- Au2HgSiSTe2Se (space group Cm): optPBE-vdW enthalpy of formation -0.1 eV per atom
- Mg$_{3}$Hf$_{2}$ (space group R$\bar{3}$m), Ti$_{\mathrm{Hf}}$ center, site fraction 1/14: r2SCAN+SOC DOS near E$_{F}$ (about ±0.4 eV) 0.602 states/eV per atom